Calculated properties

Hg-Li compound HgLi5 (space group P-6m2) by DFT (PBEsol) -> density of states within about 0.2 eV of the Fermi level 0.448 states/eV per atom
Sc-Au compound ScAu2 (space group I4/mmm) by DFT (PBE) -> density of states within about 0.2 eV of the Fermi level 0.372 states/eV per atom, mean Fermi velocity 5.648 10⁵ m/s, Drude plasma energy (mean over directions) 4.487 eV, Drude plasma energy (in the basal plane) 4.611 eV, Drude plasma energy (along c) 4.230 eV, resistivity times mean free path, ρλ (mean over directions) 16.22 10⁻¹⁶ Ω m²
ordered TiTe0.25S0.75 (space group P-6m2), shear strain of +1.5% between the [1-100] and [11-20] directions by DFT-LDA -> density of states within about 0.2 eV of the Fermi level 0.663 states/eV per atom
KNi2Se2 (potassium nickel selenide) (space group I4/mmm), (001)-plane biaxial strain: +0.8% by LAK -> density of states within about 0.2 eV of the Fermi level 1.044 states/eV per atom
rutile VO2, pressure: 2.5 GPa by DFT (PBEsol) -> density of states within about 0.2 eV of the Fermi level 0.838 states/eV per atom
Ta-Ga compound Ta2Ga (space group P63/mmc) by DFT (PBE) -> density of states within about 0.2 eV of the Fermi level 0.714 states/eV per atom
Fe3Co2Ni (space group P4/mmm) by DFT (PBEsol) -> density of states within about 0.2 eV of the Fermi level 1.057 states/eV per atom, spin polarisation near the Fermi level -74.08 %, largest spin moment on one atom 2.706 μB
ordered Ta0.5Nb0.5WMo (space group Amm2), -2% [010] uniaxial strain by DFT (PBEsol) -> density of states within about 0.2 eV of the Fermi level 0.472 states/eV per atom, energy relative to the unstrained cell 6.218 meV/atom, uniaxial stress, positive in tension -5.975 GPa
HfNbO4 (hafnium niobium oxide) (space group R-3m) by AM05 -> density of states within about 0.2 eV of the Fermi level 0.996 states/eV per atom
Nb1 S1 Se1, two-dimensional (2D) nanosheet, +1% equibiaxial in-plane strain by r2SCAN meta-GGA -> density of states within about 0.2 eV of the Fermi level 0.950 states/eV per atom, energy relative to the unstrained cell 2.621 meV/atom, mean in-plane stress, positive in tension 1.342 N/m
Ti2Nb2VN5 (titanium niobium vanadium nitride) (space group R3m), +1.5% biaxial strain parallel to (0001), zero out-of-plane strain by DFT-LDA -> density of states within about 0.2 eV of the Fermi level 0.498 states/eV per atom, energy relative to the unstrained cell 9.474 meV/atom, mean in-plane stress, positive in tension 10.61 GPa
Ti3Mo3Ga4 (space group Amm2) by DFT (PBE) -> density of states within about 0.2 eV of the Fermi level 0.422 states/eV per atom
MnFeAlAs (manganese iron aluminum arsenide) (space group P21), +2% [100] uniaxial strain by DFT (PBEsol) -> density of states within about 0.2 eV of the Fermi level 0.614 states/eV per atom, spin polarisation near the Fermi level -60.12 %, largest spin moment on one atom 1.922 μB, energy relative to the unstrained cell 3.539 meV/atom, uniaxial stress, positive in tension 4.441 GPa
HfMo2N3 (hafnium molybdenum nitride) (space group P-3m1), at the lattice parameters of HfTa2N3 by DFT (PBEsol) -> density of states within about 0.2 eV of the Fermi level 0.563 states/eV per atom
Hg2SnSe2Te (space group I4/mmm) by DFT-LDA -> density of states within about 0.2 eV of the Fermi level 0.297 states/eV per atom
face-centered cubic Pt by DFT (PBE) -> density of states within about 0.2 eV of the Fermi level 1.875 states/eV per atom, mean Fermi velocity 4.117 10⁵ m/s, shear modulus (Hill average) 53.39 GPa, Young's modulus (Hill average) 149.5 GPa, elastic constant C11 307.3 GPa, elastic constant C12 220.8 GPa; vs expt.: shear modulus = 64 GPa (approximate, depends on sample preparation), Young's modulus = 172 GPa (in tension), C11 = 346.7 GPa (cubic, single crystal), C12 = 250.7 GPa (cubic, single crystal)
LuAu2In (space group Fm-3m), -1.5% biaxial strain in the (001) plane by r2SCAN meta-GGA -> density of states within about 0.2 eV of the Fermi level 0.375 states/eV per atom, mean Fermi velocity 9.271 10⁵ m/s, energy relative to the unstrained cell 1.279 meV/atom, mean in-plane stress, positive in tension -0.745 GPa
CrMnSi2 (chromium manganese silicide) (space group P21), +1% [010] uniaxial strain by DFT (PBE) -> density of states within about 0.2 eV of the Fermi level 0.793 states/eV per atom, spin polarisation near the Fermi level 1.57 %, largest spin moment on one atom 1.249 μB, energy relative to the unstrained cell 1.133 meV/atom, uniaxial stress, positive in tension 2.958 GPa
V3Fe3Co2 (space group P-4m2), +0.5% biaxial strain in the (001) plane by r2SCAN meta-GGA (remark: doubtful) -> density of states within about 0.2 eV of the Fermi level 0.374 states/eV per atom, spin polarisation near the Fermi level 38.09 %, largest spin moment on one atom 2.778 μB
Co3 Ge2 Si1 Ti3 (space group P-62m), (0001)-plane biaxial strain: +0.5% by DFT-LDA (remark: doubtful: the average over energy may be far from the value at the Fermi level itself, and can even change the other way) -> density of states within about 0.2 eV of the Fermi level 0.928 states/eV per atom
TiTaC2 (titanium tantalum carbide) (space group R-3m) by DFT (PBEsol) -> density of states within about 0.2 eV of the Fermi level 0.294 states/eV per atom, mean Fermi velocity 6.788 10⁵ m/s
WC-type CrC, (0001)-plane biaxial strain: -2% by DFT (PBE) -> density of states within about 0.2 eV of the Fermi level 0.307 states/eV per atom, mean Fermi velocity 3.811 10⁵ m/s, energy relative to the unstrained cell 14.43 meV/atom, mean in-plane stress, positive in tension -14.51 GPa
BaZrSb6 (barium zirconium antimonide) (space group C2/m), +2.4% biaxial strain parallel to (001), zero out-of-plane strain by DFT (PBE) (remark: doubtful) -> density of states within about 0.2 eV of the Fermi level 0.269 states/eV per atom
FeB-type TiSi (space group Pnma), +1% biaxial strain in the (100) plane by DFT-LDA -> density of states within about 0.2 eV of the Fermi level 0.292 states/eV per atom, energy relative to the unstrained cell 2.688 meV/atom, mean in-plane stress, positive in tension 3.023 GPa
Cu-Co-Pt-Ni compound CuCoPtNi (space group Pmmm) by DFT (PBEsol) -> density of states within about 0.2 eV of the Fermi level 1.385 states/eV per atom, spin polarisation near the Fermi level -64.67 %, largest spin moment on one atom 1.769 μB
ordered Zr0.5Ti0.5Sn (space group Pmn21), -2.25% biaxial strain parallel to (010), zero out-of-plane strain by r2SCAN meta-GGA (remark: doubtful) -> density of states within about 0.2 eV of the Fermi level 0.335 states/eV per atom
Mo-Fe-Ga compound MoFeGa (space group I4mm) by DFT (PBEsol) (remark: doubtful) -> density of states within about 0.2 eV of the Fermi level 0.750 states/eV per atom, mean Fermi velocity 2.933 10⁵ m/s
ordered CoNiSi0.5Ge1.5 (space group Pm) by AM05 -> density of states within about 0.2 eV of the Fermi level 0.356 states/eV per atom
Cl2 N2 Sb1 V1, two-dimensional (2D) nanosheet, +1.6% equibiaxial in-plane strain by DFT (PBEsol) -> density of states within about 0.2 eV of the Fermi level 0.342 states/eV per atom, energy relative to the unstrained cell 2.676 meV/atom, mean in-plane stress, positive in tension 1.672 N/m
A15 Mo3Ga, (110)-plane biaxial strain: -1.2% by DFT (PBEsol) -> density of states within about 0.2 eV of the Fermi level 0.436 states/eV per atom, energy relative to the unstrained cell 6.345 meV/atom, mean in-plane stress, positive in tension -5.559 GPa
Cu-Pd-Sn compound CuPdSn (space group I4/mmm) by DFT (PBE) -> density of states within about 0.2 eV of the Fermi level 0.374 states/eV per atom, Drude plasma energy (mean over directions) 6.303 eV, Drude plasma energy (in the basal plane) 6.889 eV, Drude plasma energy (along c) 4.923 eV, resistivity times mean free path, ρλ (mean over directions) 11.09 10⁻¹⁶ Ω m², resistivity times mean free path, ρλ (in the basal plane) 9.459 10⁻¹⁶ Ω m²
Ni-Ag-Sn compound Ni3Ag3Sn2 (space group Pmm2) by DFT-LDA -> density of states within about 0.2 eV of the Fermi level 0.602 states/eV per atom